1. Ru (0001), bare, reaction C6H9* + H2O → BuCCH + OH* at a full inhibitor layer of 1-hexyne (bound by BuCCH → C6H9* + ½ H2; 6.3 per nm²), at a gas pressure of 10 Pa, in a 1.57 nm² simulation cell: transition-state theory on rev-vdW-DF2//r2SCAN+rVV10 (remark: r2SCAN+rVV10 missed its lab check on layers' densities and losses; a higher saddle may lie on the way; a lower path may exist) Arrhenius activation energy of the reaction from the adsorbed state (250 °C) 1.21 eV, log10 of the rate constant of the reaction from the adsorbed state in s⁻¹ (250 °C) -2.0, log10 of the reaction probability per collision (250 °C) -16.4
2. pristine (100) surface of TiN, reaction [C4H3S]* + Mo(CO)6 → [C4H3S]Mo(CO)5* + CO at a full inhibitor layer of thiophene (bound by thiophene → C4H3S* + ½ H2; 3.9 per nm²), less one molecule per cell,, at a gas pressure of 10 Pa, in a 1.78 nm² simulation cell: transition-state theory on r2SCAN+rVV10 (remark: not checked against measurements; from a constrained structure, not a true saddle; with estimated vibrations) Arrhenius activation energy of the reaction from the adsorbed state (250 °C) 1.88 eV, log10 of the prefactor of the reaction from the adsorbed state in s⁻¹ (250 °C) 13.1, log10 of the rate constant of the reaction from the adsorbed state in s⁻¹ (250 °C) -5.0, log10 of the reaction probability per collision (250 °C) -13.2
3. α-cristobalite SiO2(101) with 4.9 Si-H per nm², reaction Mo(CO)6 → Mo(CO)5* + CO, 1.63 nm² cell, gas at 10 Pa: transition-state theory on rev-vdW-DF2//r2SCAN+rVV10 (remark: this method missed its lab check on sticking probabilities; a lower path may exist; the saddle may be that of another motion) Arrhenius activation energy of the reaction from the adsorbed state (250 °C) 1.60 eV, log10 of the rate constant of the reaction from the adsorbed state in s⁻¹ (250 °C) -2.0, log10 of the reverse rate constant in s⁻¹ (250 °C) 8.3, log10 of the reaction probability per collision (250 °C) -16.4
4. disordered RuO2 layer on Ru(0001), with 3.8 OH per nm² (a model of ruthenium's native oxide), carrying the product of O-H* + MoF6 → O-MoF5* + HF, reaction MoF5* + H2 → MoHF4* + HF, 1.57 nm² cell, gas at 10 Pa: transition-state theory on rev-vdW-DF2//r2SCAN+rVV10 (remark: not checked against measurements; its electronic state is in doubt; one patch of a glass that a learned potential made; the precursor's own reaction is doubtful) Arrhenius activation energy of the reaction from the adsorbed state (250 °C) 1.21 eV, log10 of the rate constant of the reaction from the adsorbed state in s⁻¹ (250 °C) -0.6, log10 of the reaction probability per collision (250 °C) -14.0
5. amorphous Al2O3 with 7.2 OH/nm², reaction O-H* + SiPh(OMe)3 → O-SiPh(OMe)2* + MeOH (SiPh(OMe)3 = trimethoxy(phenyl)silane), at a gas pressure of 10 Pa, in a 2.22 nm² simulation cell: transition-state theory on ωB97M-V//r2SCAN+rVV10 (remark: r2SCAN+rVV10 missed its lab check on sticking probabilities; a higher saddle may lie on the way; an unconfirmed saddle; from a constrained structure, not a true saddle; one patch of a glass that a learned potential made; the saddle may be that of another motion; the slab has a lower form) Arrhenius activation energy of the reaction from the adsorbed state (250 °C) 1.16 eV, log10 of the rate constant of the reaction from the adsorbed state in s⁻¹ (250 °C) 0.7, log10 of the reverse rate constant in s⁻¹ (250 °C) 0.8, log10 of the reaction probability per collision (250 °C) -4.2
6. amorphous HfO2 with 6.7 OH/nm², reaction [C2H5O]* + Hf(NEtMe)4 → NEtMe* + [C2H5O]Hf(NEtMe)3 (Hf(NEtMe)4 = tetrakis(ethylmethylamido)hafnium) at a full inhibitor layer of ethanol (bound by EtOH + OH* → C2H5O* + H2O; 5.9 per nm²), at a gas pressure of 10 Pa, in a 1.19 nm² simulation cell: transition-state theory on optB88-vdW//r2SCAN+rVV10 (remark: not checked against measurements; crowded by its periodic images; from a constrained structure, not a true saddle; one patch of a glass that a learned potential made; with estimated vibrations) Arrhenius activation energy of the reaction from the adsorbed state (250 °C) 2.96 eV, log10 of the rate constant of the reaction from the adsorbed state in s⁻¹ (250 °C) -19.1
7. Si(100)-(2×1), with one H on each dimer atom, carrying the product of Si-H* + Ru(cymene)(chd) → Si-Ru(cymene)(chd·H)*, reaction Ru(cymene)(chd·H)* + H2 → RuH(cymene)* + chd·H2, at a gas pressure of 10 Pa, in a 1.18 nm² simulation cell: transition-state theory on rev-vdW-DF2//r2SCAN+rVV10 (remark: not checked against measurements; a lower path may exist; the precursor's own reaction is doubtful; the saddle may be that of another motion) Arrhenius activation energy of the reaction from the adsorbed state (250 °C) 1.04 eV, log10 of the rate constant of the reaction from the adsorbed state in s⁻¹ (250 °C) 2.2, log10 of the reverse rate constant in s⁻¹ (250 °C) 4.7, log10 of the reaction probability per collision (250 °C) -9.8
8. bare (001) face of TiSi2 in the C54 structure (Strukturbericht notation), reaction C2H5O* + H2O → EtOH + OH* at a full inhibitor layer of ethanol (bound by EtOH → C2H5O* + H*; 5.1 per nm²), at a gas pressure of 10 Pa, in a 1.57 nm² simulation cell: transition-state theory on optB88-vdW//r2SCAN+rVV10 (remark: r2SCAN+rVV10 missed its lab check on layers' densities and losses; a barrierless path may exist; the reference surface relaxed to a lower form; the saddle may be that of another motion; the slab has a lower form; the surface rearranged as it relaxed) Arrhenius activation energy of the reaction from the adsorbed state (250 °C) 0.17 eV, log10 of the rate constant of the reaction from the adsorbed state in s⁻¹ (250 °C) 10.4, log10 of the reaction probability per collision (250 °C) -5.9
9. Mo(110) surface covered by half a monolayer of oxygen on triply coordinated sites in a (2×1) pattern, reaction MoO2Cl2 → MoO2Cl* + Cl* at a full inhibitor layer of (dimethylamino)trimethylsilane (bound by SiMe3(NMe2) → SiC3H9* + C2H6N*; 1.1 per nm²), less one molecule per cell,, at a gas pressure of 10 Pa, in a 1.82 nm² simulation cell: transition-state theory on optB88-vdW//r2SCAN+rVV10 (remark: not checked against measurements; an unconfirmed saddle; with estimated vibrations) Arrhenius activation energy of the reaction from the adsorbed state (400 °C) 0.49 eV, log10 of the rate constant of the reaction from the adsorbed state in s⁻¹ (400 °C) 9.6, log10 of the reverse rate constant in s⁻¹ (400 °C) 11.7, log10 of the forward rate per site in s⁻¹, ignoring the reverse reaction (400 °C) 4.2
10. hydroxylated wurtzite ZnO(0001) (5.6 bridging OH/nm²), reaction [C6H6N]* + MoO2Cl2 → Cl* + [C6H6N]MoO2Cl at a full inhibitor layer of aniline (bound by aniline + OH* → C6H6N* + H2O; 4.9 per nm²), less one molecule per cell,, at a gas pressure of 10 Pa, in a 1.44 nm² simulation cell: transition-state theory on optB88-vdW//r2SCAN+rVV10 (remark: not checked against measurements; an unconfirmed saddle; the polar slab has an unscreened field; with estimated vibrations) Arrhenius activation energy of the reaction from the adsorbed state (400 °C) 0.16 eV, log10 of the rate constant of the reaction from the adsorbed state in s⁻¹ (400 °C) 12.0, log10 of the reverse rate constant in s⁻¹ (400 °C) 12.4, log10 of the reaction probability per collision (400 °C) -2.9
11. W(110) surface covered by half a monolayer of oxygen on triply coordinated sites in a (2×1) pattern, reaction Ru(tmm)(CO)3 → Ru(tmm)(CO)2* + CO* (Ru(tmm)(CO)3 = tricarbonyl(trimethylenemethane)ruthenium), at a gas pressure of 10 Pa, in a 1.13 nm² simulation cell: transition-state theory on r2SCAN+rVV10 (remark: this method missed its lab check on sticking probabilities; a bond of the adsorbed molecule is much longer than in the gas; a lower path may exist; a lower, reacted state exists; the saddle may be that of another motion) Arrhenius activation energy of the reaction from the adsorbed state (250 °C) 0.28 eV, log10 of the prefactor of the reaction from the adsorbed state in s⁻¹ (250 °C) 13.0, log10 of the rate constant of the reaction from the adsorbed state in s⁻¹ (250 °C) 10.2, log10 of the forward rate per site in s⁻¹, ignoring the reverse reaction (250 °C) 4.2
12. Si0.5Ge0.5(100)-(2×1) slab with one H adsorbed on each atom of the surface dimers, reaction Ge-H* + Ru(EtCp)2 → Ge-Ru(EtCp)* + EtCpH (Ru(EtCp)2 = bis(ethylcyclopentadienyl)ruthenium), at a gas pressure of 10 Pa, in a 1.22 nm² simulation cell: transition-state theory on rev-vdW-DF2//r2SCAN+rVV10 (remark: this method missed its lab check on sticking probabilities; one random arrangement of the alloy) Arrhenius activation energy of the reaction from the adsorbed state (250 °C) 1.74 eV, log10 of the rate constant of the reaction from the adsorbed state in s⁻¹ (250 °C) -4.1, log10 of the reverse rate constant in s⁻¹ (250 °C) 7.3, log10 of the reaction probability per collision (250 °C) -16.4
13. hydroxylated hexagonal La2O3(0001), with 10.0 OH per nm², reaction [C4H9S]* + Hf(NMe2)4 → NMe2* + [C4H9S]Hf(NMe2)3 (Hf(NMe2)4 = tetrakis(dimethylamido)hafnium) at a full inhibitor layer of butanethiol (bound by BuSH + OH* → C4H9S* + H2O; 5.8 per nm²), 1.20 nm² cell, gas at 10 Pa: transition-state theory on r2SCAN+rVV10 (remark: not checked against measurements; from a constrained structure, not a true saddle; the slab has a lower form; the surface has many forms, and lower ones may exist; with estimated vibrations) Arrhenius activation energy of the reaction from the adsorbed state (250 °C) 9.29 eV, log10 of the prefactor of the reaction from the adsorbed state in s⁻¹ (250 °C) 7.2, log10 of the rate constant of the reaction from the adsorbed state in s⁻¹ (250 °C) -82.3, log10 of the reaction probability per collision (250 °C) -96.4
14. amorphous Ta2O5 (4.7 OH per nm²) after chemisorption of molybdenocene dihydride (MoCp2H2) as O-MoH(C5H5)2* at O-H* sites with release of H2, reaction MoH(C5H5)2* + H2 → MoH2(C5H5)2* + H* (with that H on an atom that held the fragment, and then MoC10H12 leaves to the gas), at a gas pressure of 10 Pa, in a 1.27 nm² simulation cell: transition-state theory on r2SCAN+rVV10 (remark: not checked against measurements; a lower path may exist; one patch of a glass that a learned potential made; the precursor's own reaction is doubtful; the slab has a lower form) Arrhenius activation energy of the reaction from the adsorbed state (250 °C) 1.17 eV, log10 of the prefactor of the reaction from the adsorbed state in s⁻¹ (250 °C) 11.6, log10 of the rate constant of the reaction from the adsorbed state in s⁻¹ (250 °C) 0.3, log10 of the reverse rate constant in s⁻¹ (250 °C) 1.7, log10 of the reaction probability per collision (250 °C) -12.7
15. pristine (110) surface of NiAl, reaction Hf(MeCp)2Me(OMe) → C14H19HfO* + H* (by C-H scission; Hf(MeCp)2Me(OMe) = methoxo(methyl)bis(methylcyclopentadienyl)hafnium), at a gas pressure of 10 Pa, in a 0.92 nm² simulation cell: transition-state theory on rev-vdW-DF2//r2SCAN+rVV10 (remark: this method missed its lab check on sticking probabilities) Arrhenius activation energy of the reaction from the adsorbed state (250 °C) 0.92 eV, log10 of the rate constant of the reaction from the adsorbed state in s⁻¹ (250 °C) 3.9, log10 of the reverse rate constant in s⁻¹ (250 °C) 6.4, log10 of the reaction probability per collision (250 °C) -6.8
16. amorphous TiO2 surface with 4.1 OH groups per nm² after bis(tert-butylimido)bis(dimethylamido)molybdenum reacts with O-H* to form O-Mo(NtBu)2(NMe2)* and release dimethylamine, reaction Mo(NtBu)2(NMe2)* + H2 → MoH(NtBu)2* + HNMe2 (with further changes of bonds), at a gas pressure of 10 Pa, in a 1.46 nm² simulation cell: transition-state theory on optB88-vdW//r2SCAN+rVV10 (remark: not checked against measurements; one patch of a glass that a learned potential made; other bonds change too; the precursor's own reaction is doubtful) Arrhenius activation energy of the reaction from the adsorbed state (250 °C) 0.49 eV, log10 of the rate constant of the reaction from the adsorbed state in s⁻¹ (250 °C) 6.5, log10 of the reverse rate constant in s⁻¹ (250 °C) 4.1, Arrhenius activation energy of desorption of the gaseous product (250 °C) 0.97 eV, log10 of the rate constant of desorption of the gaseous product in s⁻¹ (250 °C) 8.1, log10 of the reaction probability per collision (250 °C) -7.4
17. amorphous Si3N4 with 4.3 NH2 and 4.3 NH per nm², carrying the product of N-H* + Ru(EtCp)(NC4H4) → N-Ru(EtCp)* + pyrrole, reaction Ru(EtCp)* + H2 → RuH(EtCp)* + H* (with that H on an atom that held the fragment), at a gas pressure of 10 Pa, in a 1.16 nm² simulation cell: transition-state theory on HSE06-D3(BJ)//r2SCAN+rVV10 (remark: not checked against measurements; a higher saddle may lie on the way; a lower path may exist; its edge-sharing tetrahedra may be unusually reactive; one patch of a glass that a learned potential made; the precursor's own reaction is doubtful; the slab has a lower form) Arrhenius activation energy of the reaction from the adsorbed state (250 °C) 0.89 eV, log10 of the rate constant of the reaction from the adsorbed state in s⁻¹ (250 °C) 1.8, log10 of the reverse rate constant in s⁻¹ (250 °C) 3.5, log10 of the forward rate per site in s⁻¹, ignoring the reverse reaction (250 °C) -5.5
18. Pt (111), bare, reaction Hf(NMe2)4 → C8H23HfN4* + H* (by C-H scission; Hf(NMe2)4 = tetrakis(dimethylamido)hafnium) at a full inhibitor layer of acetic acid (bound by AcOH → C2H3O2* + ½ H2; 7.2 per nm²), less one molecule per cell,, at a gas pressure of 10 Pa, in a 1.67 nm² simulation cell: transition-state theory on optB88-vdW//r2SCAN+rVV10 (remark: not checked against measurements; from a constrained structure, not a true saddle; with estimated vibrations) Arrhenius activation energy of the reaction from the adsorbed state (250 °C) 1.60 eV, log10 of the rate constant of the reaction from the adsorbed state in s⁻¹ (250 °C) -2.3, log10 of the reaction probability per collision (250 °C) -10.3
19. 4H-SiC(0001) with 1 ML of H (one atop each surface Si), reaction Si-H* + Hf(NEtMe)4 → Si-Hf(NEtMe)3* + HNEtMe (Hf(NEtMe)4 = tetrakis(ethylmethylamido)hafnium), at a gas pressure of 10 Pa, in a 1.56 nm² simulation cell: transition-state theory on r2SCAN+rVV10 (remark: this method missed its lab check on sticking probabilities; a lower path may exist; on the hexagonally stacked one of this polytype's two terraces; the saddle may be that of another motion) Arrhenius activation energy of the reaction from the adsorbed state (250 °C) 1.83 eV, log10 of the prefactor of the reaction from the adsorbed state in s⁻¹ (250 °C) 10.2, log10 of the rate constant of the reaction from the adsorbed state in s⁻¹ (250 °C) -7.5, log10 of the reverse rate constant in s⁻¹ (250 °C) 2.1, log10 of the reaction probability per collision (250 °C) -21.2
20. wurtzite CoO(0001) with 5.7 bridging OH per nm² (a model of cobalt's native oxide), reaction O-H* + Hf(NMe2)4 → O-Hf(NMe2)3* + HNMe2 (Hf(NMe2)4 = tetrakis(dimethylamido)hafnium) at a full inhibitor layer of bis(dimethylamino)dimethylsilane (bound by SiMe2(NMe2)2 + H* → SiC4H12N* + C2H7N; 2.8 per nm²), less one molecule per cell,, 1.40 nm² cell, gas at 10 Pa: transition-state theory on rev-vdW-DF2//r2SCAN+rVV10 (remark: not checked against measurements; from a constrained structure, not a true saddle; this method nearly closes the oxide's gap; with estimated vibrations) Arrhenius activation energy of the reaction from the adsorbed state (250 °C) 0.67 eV, log10 of the rate constant of the reaction from the adsorbed state in s⁻¹ (250 °C) 3.4, log10 of the reverse rate constant in s⁻¹ (250 °C) 11.0, log10 of the reaction probability per collision (250 °C) -9.9
21. Co (0001), bare, reaction Ru(EtCp)2 → C14H17Ru* + H* (by C-H scission; Ru(EtCp)2 = bis(ethylcyclopentadienyl)ruthenium) at a full inhibitor layer of butylphosphonic acid (bound by BuPO3H2 → PC4H10O3* + ½ H2; 5.4 per nm²), less one molecule per cell,, at a gas pressure of 10 Pa, in a 1.47 nm² simulation cell: transition-state theory on optB88-vdW//r2SCAN+rVV10 (remark: not checked against measurements; with estimated vibrations) Arrhenius activation energy of the reaction from the adsorbed state (250 °C) 2.23 eV, log10 of the rate constant of the reaction from the adsorbed state in s⁻¹ (250 °C) -8.4, log10 of the reverse rate constant in s⁻¹ (250 °C) 8.5, log10 of the reaction probability per collision (250 °C) -18.3
22. H-capped germanium (100)-(2×1) surface, one H on each atom of the dimers, reaction Ge-H* + Ru(tmm)(CO)3 → Ge-Ru(CO)3(tmm·H)* (Ru(tmm)(CO)3 = tricarbonyl(trimethylenemethane)ruthenium), at a gas pressure of 10 Pa, in a 1.28 nm² simulation cell: transition-state theory on r2SCAN+rVV10 (remark: this method missed its lab check on sticking probabilities) Arrhenius activation energy of the reaction from the adsorbed state (250 °C) 1.45 eV, log10 of the prefactor of the reaction from the adsorbed state in s⁻¹ (250 °C) 13.8, log10 of the rate constant of the reaction from the adsorbed state in s⁻¹ (250 °C) -0.2, log10 of the reverse rate constant in s⁻¹ (250 °C) -5.6, log10 of the reaction probability per collision (250 °C) -14.0
23. amorphous MoO3 with 4.1 OH per nm² (a model of molybdenum's native oxide), reaction C4H10O3P* + H2 → BuPO3H2 + H* at a full inhibitor layer of butylphosphonic acid (bound by BuPO3H2 + OH* → PC4H10O3* + H2O; 3.4 per nm²), 1.46 nm² cell, gas at 10 Pa: transition-state theory on HSE06-D3(BJ)//r2SCAN+rVV10 (remark: r2SCAN+rVV10 missed its lab check on layers' densities and losses; an upper limit; from a constrained structure, not a true saddle; one patch of a glass that a learned potential made; the reference surface relaxed to a lower form; with estimated vibrations) Arrhenius activation energy of the reaction from the adsorbed state (250 °C) 1.32 eV, log10 of the rate constant of the reaction from the adsorbed state in s⁻¹ (250 °C) -1.1, log10 of the reaction probability per collision (250 °C) -13.9
24. Cu (111), bare, reaction Ru(C6H6)(chd) → C12H13Ru* + H* (by C-H scission; Ru(C6H6)(chd) = (benzene)(1,3-cyclohexadiene)ruthenium) at a full inhibitor layer of aniline (bound by aniline → C6H6N* + ½ H2; 5.4 per nm²), less one molecule per cell,, at a gas pressure of 10 Pa, in a 1.48 nm² simulation cell: transition-state theory on r2SCAN+rVV10 (remark: not checked against measurements; a higher saddle may lie on the way; an unconfirmed saddle; with estimated vibrations) Arrhenius activation energy of the reaction from the adsorbed state (250 °C) 3.65 eV, log10 of the prefactor of the reaction from the adsorbed state in s⁻¹ (250 °C) 13.5, log10 of the rate constant of the reaction from the adsorbed state in s⁻¹ (250 °C) -21.7, log10 of the reaction probability per collision (250 °C) -34.1